Calculated properties

tetragonal molybdenum oxide (MoO2) (I4/m, No. 87) by DFT-r2SCAN -> density 5.89 g/cm³, energy above competing phases 212 meV/atom, cohesive energy 5.67 eV/atom, states at Fermi level 0.11 per eV per atom; vs experiment: MoO2 (P21/c): density 6470 kg/m³ (298 K), cohesive energy 6.03 eV per atom (heats of formation)
NdP (Fm-3m) by DFT-r2SCAN -> density 5.64 g/cm³, energy above competing phases -244 meV/atom, states at Fermi level 0.08 per eV per atom; vs experiment: density 5.847 g/cm³ (X-ray)
monoclinic LaO4P (P2_1/c, No. 14) by DFT-r2SCAN -> density 5.03 g/cm³, energy above competing phases -179 meV/atom, cohesive energy 6.41 eV/atom; vs experiment: density 5.08 g/cm³ (monazite, calculated from cell)
tetragonal lanthanum rhodium germanide (LaRh2Ge2) (I4/mmm, No. 139) by DFT-r2SCAN -> density 8.66 g/cm³, energy above competing phases -58 meV/atom, states at Fermi level 0.50 per eV per atom
monoclinic Pt4SbTe3 (Pm, No. 6) by r2SCAN+rVV10 -> density 11.75 g/cm³, energy above competing phases 36 meV/atom, cohesive energy 4.70 eV/atom, states at Fermi level 0.45 per eV per atom
TeIBr (P21/c) by optB86b-vdW -> density 4.60 g/cm³
rhombohedral intermetallic CsTl7 (R-3m, No. 166) by DFT-r2SCAN -> density 9.18 g/cm³, cohesive energy 1.93 eV/atom, states at Fermi level 0.50 per eV per atom
BaGa2Te4 (I-4) by r2SCAN+rVV10 -> density 5.17 g/cm³, energy above competing phases 62 meV/atom, cohesive energy 3.48 eV/atom
Cs2Ag3BH4 (P3) by r2SCAN+rVV10 -> density 4.55 g/cm³, energy above competing phases 50 meV/atom, cohesive energy 2.90 eV/atom, states at Fermi level 0.15 per eV per atom
YbGa (Pm-3m) by DFT-PBE -> density 8.66 g/cm³, energy above competing phases -44 meV/atom, cohesive energy 2.68 eV/atom, states at Fermi level 0.88 per eV per atom
TaS3 (P21/m) by r2SCAN+rVV10 -> density 6.37 g/cm³, cohesive energy 5.31 eV/atom, states at Fermi level 0.226 per eV per atom; vs experiment: TaS3 (monoclinic, P21/m): density 6.2 g/cm³ (X-ray diffraction)
Nb2CuN (P63/mmc) by DFT-PBE -> density 7.88 g/cm³, energy above competing phases 253 meV/atom, cohesive energy 6.14 eV/atom, states at Fermi level 0.51 per eV per atom
GeP (P63/mmc) by r2SCAN+rVV10 -> density 3.89 g/cm³, energy above competing phases 9 meV/atom, cohesive energy 3.82 eV/atom; vs experiment: GeP (tetragonal high-pressure phase (distorted NaCl), quenched, I4mm): density 4.9 g/cm³ (X-ray density)
Tl3NbO4 (P63) by DFT-r2SCAN -> density 6.53 g/cm³, energy above competing phases 23 meV/atom, cohesive energy 4.71 eV/atom
hexagonal rubidium telluride (Rb2Te2) (P-62m, No. 189) by r2SCAN+rVV10 -> density 3.79 g/cm³, energy above competing phases 31 meV/atom, cohesive energy 2.67 eV/atom
orthorhombic thallium copper hafnium selenide (TlCuHfSe3) (Cmcm, No. 63) by r2SCAN+rVV10 -> density 8.15 g/cm³, energy above competing phases -16 meV/atom, cohesive energy 4.54 eV/atom
hexagonal sodium lithium iridium nitride (Na3Li2Ir3N3) (P-62m, No. 189) by DFT-r2SCAN -> density 6.62 g/cm³, cohesive energy 4.05 eV/atom, states at Fermi level 0.19 per eV per atom
orthorhombic actinium technetium ruthenium germanide (AcTc2Ru2Ge2) (Cmmm, No. 65) by DFT-r2SCAN -> density 10.18 g/cm³, energy above competing phases 16 meV/atom, cohesive energy 5.69 eV/atom, states at Fermi level 0.31 per eV per atom
Sr2AgPI2 (P63/mmc) by r2SCAN+rVV10 -> density 4.78 g/cm³, energy above competing phases 37 meV/atom, cohesive energy 3.64 eV/atom
cubic rubidium thallium bismuth oxide (Rb2TlBiO3) (P2_13, No. 198) by r2SCAN+rVV10 -> density 6.45 g/cm³, energy above competing phases -22 meV/atom, cohesive energy 3.52 eV/atom
TbSc4S5 (I4/m) by DFT-r2SCAN -> density 4.49 g/cm³, energy above competing phases 33 meV/atom, states at Fermi level 0.48 per eV per atom
cubic intermetallic NaHg (Fd-3m, No. 227) by DFT-PBE -> density 7.27 g/cm³, energy above competing phases 26 meV/atom, cohesive energy 0.86 eV/atom, states at Fermi level 0.41 per eV per atom
monoclinic B4N4P4Se3 (C2/m, No. 12) by DFT-r2SCAN -> density 2.40 g/cm³, energy above competing phases 17 meV/atom, cohesive energy 5.10 eV/atom
tetragonal cesium copper fluoride (CsCuF4) (I4/mcm, No. 140) by r2SCAN+rVV10 -> density 4.06 g/cm³, energy above competing phases 85 meV/atom, cohesive energy 3.57 eV/atom